Computed values

Buckingham (force field) run on TiO2 (Fd-3m) finished: energy difference ΔE with respect to the P3121 phase = -13.90 meV/atom